Computed values

## fcc Cu Σ3(112)[1-10] symmetric tilt GB with Mg solute, replacing Cu, 3.19 solute atoms per nm²
LAK + Landauer transport results
remark: the same calculation in r2SCAN missed its lab check on pure metals' clean boundaries; may not be converged
solute-induced increase in specific grain boundary resistance: 0.046 fΩ m²
area-specific resistance: 0.155 fΩ m²
mean reflection coefficient for electrons: 14.9 %
ballistic Landauer conductance per unit area: 0.9580 ×10¹⁵ S/m²

## B segregated to the Σ3 (112)[1-10] coherent twin STGB in body-centred cubic Mo, interstitial occupancy, solute areal density of 2.74×10¹⁴ cm⁻²
r2SCAN + Landauer transport results
remark: this method missed its lab check on pure metals' clean boundaries; may not be converged
solute-induced increase in specific grain boundary resistance: 0.087 fΩ m²
area-specific resistance: 0.747 fΩ m²
mean reflection coefficient for electrons: 47.3 %
ballistic Landauer conductance per unit area: 0.6325 ×10¹⁵ S/m²

## Cl at the (10-11)[1-210] symmetric tilt grain boundary in hcp Ru, substituting for Ru, 7.6 solute atoms per nm²
PBEsol + Landauer transport results
remark: the same calculation in r2SCAN missed its lab check on pure metals' clean boundaries; the solute changed the boundary's structure; may not be converged
solute-induced increase in specific grain boundary resistance: 0.442 fΩ m²
area-specific resistance: 0.725 fΩ m²
mean reflection coefficient for electrons: 54.0 %
ballistic Landauer conductance per unit area: 0.7440 ×10¹⁵ S/m²